| formula | space group | case | theory | result | measured |
|---|---|---|---|---|---|
| CuSScSe | C2/m, no. 12 | - | a calculation of effective masses (r²SCAN on HSE06's structure, without spin-orbit coupling) | average hole effective mass 0.48 m₀; m*_DOS,e 3.28 m₀; minimum directional electron effective mass 0.66 m₀; heaviest principal electron mass 3.00 m₀; vertical energy gap from the conduction band edge to the next band up 0.34 eV; hole density-of-states effective mass 0.57 m₀ | - |
| NiYZn | P6̄2m, no. 189 | - | r²SCAN | width of the spectral range with hyperbolic behavior 0.00 eV; C* 2; CIE 1976 lightness (L*) 79; CIE a* 1; b* -2; minimum principal-axis plasma energy ħω_p,min 3.20 eV | - |
| β-NbRu | - | - | r²SCAN | calculated band gap Eg 0.00 eV | - |
| TeO2 | P3121 | - | r²SCAN+rVV10 | D_calc 5.81 g/cm³; energy above the lowest-energy combination of other phases 8 meV atom⁻¹; cohesion energy 3.85 eV per atom | TeO2 (P41212): cohesive energy = 3.57 eV per atom (heats of formation); TeO2 (paratellurite, P41212): density = 5.99 g/cm³ (298 K) |
| NbSnTa | Cmcm, no. 63 | - | a learned potential, which relaxed it where DFT didn't | MLIP-relaxed volume 18.77 Å3/atom; MLFF formation energy at the MLFF-optimized geometry -0.177 eV per atom; energy above hull after MLIP-only relaxation 28 meV atom⁻¹ | - |
| O₆WZn₃ | R3, no. 146 | - | HSE06, of the electrons alone, at long wavelengths | birefringence 0.062; optical index n 2.104 | - |
| Ba₂ClSb | R3̄m, no. 166 | - | r²SCAN+rVV10 with independent particles and HSE06's gap | electronic contribution to the relative permittivity at the independent-particle level 6.43; spread of the absorption onset energy E_onset between polarisations 0.21 eV; linear absorption coefficient at a wavelength of 589 nm 11.64 per μm | - |
| Ba2Hg17 | R-3m | no spin | r²SCAN | ΔHf -0.23 eV per atom | - |
| Mg₄P₂Te | I4̄m2, no. 119 | - | HSE06 | calculated band gap Eg 2.52 eV | - |
| LaNbOS₂ | Pnma, no. 62 | - | a learned potential, on a structure that the potential relaxed and DFT didn't | equilibrium volume V0 from ML force field relaxation only (no DFT relaxation) 17.77 Å3/atom; E_f (MLIP energy and geometry, not DFT-relaxed) -2.343 eV per atom; energy relative to competing phases from a machine-learning potential, on a geometry optimized with the potential but not with DFT 79 meV atom⁻¹ | - |
| P₄Pd | C2/m, no. 12 | - | r²SCAN | ΔHf -0.18 eV per atom | - |
| FO₆P₂Y | I2₁2₁2₁, no. 24 | - | r²SCAN | ΔHf -2.91 eV per atom | - |